Simulation summary

Formula; Symmetry; System; Functional; Result
Lu₃ScGe₄; #8; +2% biaxial strain in (010), no Poisson relaxation; MACE-MPA-0 (machine-learned potential); "strain energy Es 10.08 meV/atom; mean in-plane stress (negative in compression) 3.662 GPa"
Ti₂HfVN₄; #160; +3% biaxial strain in (0001), no Poisson relaxation; MACE-MPA-0 (machine-learned potential); "strain energy Es 29.09 meV/atom; mean in-plane stress (negative in compression) 14.82 GPa"
Li2HgGeS2Se2; Fmm2; -1% biaxial strain in the (001) plane; r2SCAN meta-GGA; "strain energy Es 0.876 meV/atom; mean in-plane stress (negative in compression) -0.619 GPa"
BaPtSi3; I4mm; -3% biaxial strain in the (001) plane; PET-OMAD-S (machine-learned potential); "strain energy Es 18.85 meV/atom; mean in-plane stress (negative in compression) -5.461 GPa"
Ba₃SrGe₂O₈; #38; [100]–[010] shear strain: +3%; rigid-ion Morse (force field); "strain energy Es 1.425 meV/atom; shearing stress 1.069 GPa"
PtSn₄; #68; [010]–[001] shear strain: +2.25%; PET-OMat-S (machine-learned potential); "strain energy Es 0.801 meV/atom; shearing stress 0.437 GPa"
Ca₂CuGe₂; #12; uniaxially strained by +0.5% along [100]; PET-OMat-S (machine-learned potential); "strain energy Es 0.132 meV/atom; uniaxial stress (+ tensile, − compressive) 0.391 GPa"
low-temperature monoclinic barium bismuthate; #14; under biaxial strain of +2% in the (001) plane; r2SCAN meta-GGA; "strain energy Es 8.846 meV/atom; mean in-plane stress (negative in compression) 4.468 GPa"
HfPdNi2Si4; Pm; -1.2% uniaxial strain along [001]; PET-OMat-S (machine-learned potential); "strain energy Es 0.428 meV/atom; uniaxial stress (+ tensile, − compressive) -0.865 GPa"
Zr₄NbCN₄; #160; under biaxial strain of +3.6% in the (0001) plane; r2SCAN meta-GGA; "strain energy Es 45.98 meV/atom; mean in-plane stress (negative in compression) 16.36 GPa"
Ga4BPAs4; Imm2; -1% biaxial strain in the (100) plane; r2SCAN meta-GGA; "strain energy Es 2.441 meV/atom; mean in-plane stress (negative in compression) -1.959 GPa"
HfSn₄Se₁₀; #164; uniaxially strained by -4.5% along [1-100]; rev-vdW-DF2; "strain energy Es 16.17 meV/atom; uniaxial stress (+ tensile, − compressive) -4.331 GPa"
Ni₈Zn; #139; uniaxially strained by +1% along [110]; PET-OMat-S (machine-learned potential); "strain energy Es 0.469 meV/atom; uniaxial stress (+ tensile, − compressive) 1.380 GPa"
delafossite CuAlO2; R-3m; +1% uniaxial strain along [1-100]; PET-OMAD-S+D3(BJ) (machine-learned potential); "strain energy Es 0.842 meV/atom; uniaxial stress (+ tensile, − compressive) 2.722 GPa"
Zr₂CrWTa₄C₈; #2; +3% biaxial strain in (001), no Poisson relaxation; MACE-MPA-0 (machine-learned potential); "strain energy Es 43.90 meV/atom; mean in-plane stress (negative in compression) 19.47 GPa"
Fe₂Pd₂Ni₅; #12; under biaxial strain of +1.5% in the (010) plane; EAM (force field); "strain energy Es 1.778 meV/atom; mean in-plane stress (negative in compression) 1.450 GPa"
HfZrSe₁₀; #38; under biaxial strain of -3.6% in the (001) plane; r2SCAN+D3(BJ); "strain energy Es 29.20 meV/atom; mean in-plane stress (negative in compression) -5.306 GPa"
Cd₄Hf₃SnO₁₂; #2; uniaxially strained by +1.5% along [001]; PET-OMat-S (machine-learned potential); "strain energy Es 2.026 meV/atom; uniaxial stress (+ tensile, − compressive) 3.351 GPa"
LiSr₂AuO₄; #123; under biaxial strain of -2% in the (001) plane; SevenNet-0 (machine-learned potential); "strain energy Es 9.534 meV/atom; mean in-plane stress (negative in compression) -5.524 GPa"
γ-iron; -; uniaxially strained by -0.5% along [110]; MACE-MPA-0 (machine-learned potential); "strain energy Es 0.127 meV/atom; uniaxial stress (+ tensile, − compressive) -0.819 GPa"
Y₆ScGaN₈; #10; +3% biaxial strain in (001), no Poisson relaxation; DFT (PBEsol); "strain energy Es 29.97 meV/atom; mean in-plane stress (negative in compression) 11.43 GPa"
Pb2Sn2SeS3; Cmmm; -0.5% uniaxial strain along [001]; N12; "strain energy Es 0.179 meV/atom; uniaxial stress (+ tensile, − compressive) -0.321 GPa"
Na₄MgSi₂Se₆; #5; uniaxially strained by -1% along [100]; PET-OMat-S (machine-learned potential); "strain energy Es 0.395 meV/atom; uniaxial stress (+ tensile, − compressive) -0.525 GPa"
lead zirconate; #167; [1-100]–[0001] shear strain: +3%; SevenNet-0+D3(BJ) (machine-learned potential); "strain energy Es 0.072 meV/atom; shearing stress 1.010 GPa"
MgZnSc₄Se₈; #216; under biaxial strain of +0.5% in the (001) plane; DFT (PBEsol); "strain energy Es 0.209 meV/atom; mean in-plane stress (negative in compression) 0.336 GPa"
TaNb10; C2/m; +1.5% biaxial strain in the (001) plane; PET-OMat-S (machine-learned potential); "strain energy Es 2.505 meV/atom; mean in-plane stress (negative in compression) 1.698 GPa"
MgSc2Ge2; P4/mbm; +2.25% shear strain between [001] and [110]; PET-MAD-S 1.6 (machine-learned potential); "strain energy Es 2.136 meV/atom; shearing stress 1.577 GPa"
In₂Ga₃Al₂P₇; #160; uniaxially strained by -1.5% along [1-100]; MACE-MPA-0 (machine-learned potential); "strain energy Es 1.643 meV/atom; uniaxial stress (+ tensile, − compressive) -1.551 GPa"
Pd₂Cu₂Sn; #12; under biaxial strain of +2% in the (001) plane; PET-OMat-S (machine-learned potential); "strain energy Es 4.687 meV/atom; mean in-plane stress (negative in compression) 2.460 GPa"
CoCrS₂Br₂; -; sheet, uniaxially strained by -2% along a shortest lattice vector; MACE-MPA-0 (machine-learned potential); "strain energy Es 2.814 meV/atom; 2D uniaxial stress σ (positive in tension) -1.731 N/m"
zincite (zinc oxide); -; [11-20]–[1-100] shear strain: +2.25%; PET-MAD-S 1.6 (machine-learned potential); "strain energy Es 0.747 meV/atom; shearing stress 0.889 GPa"
Cr₃FeCo₄; #139; +3% biaxial strain in (001), no Poisson relaxation; MEAM (force field); "strain energy Es 24.07 meV/atom; mean in-plane stress (negative in compression) 10.49 GPa"